Q: What does HSE06 with spin–orbit coupling give for holes in Ba2Mg(BO3)2 (R-3m)?
A: The thermopower S with 1e+18 carriers/cm³ at 900 K is 733 μV K⁻¹, the thermopower S with 1e+19 carriers/cm³ at 900 K is 535 μV K⁻¹, the thermopower S with 1e+20 carriers/cm³ at 900 K is 340 μV K⁻¹ and the thermopower S with 1e+21 carriers/cm³ at 900 K is 165 μV K⁻¹.